Computed values

Within r2SCAN, Mo2C (space group #162) is found to have a magnetization M of 0.00 μB per atom.
Within r2SCAN, La4Ru (space group #141) is found to have an E_f of -0.24 eV atom⁻¹.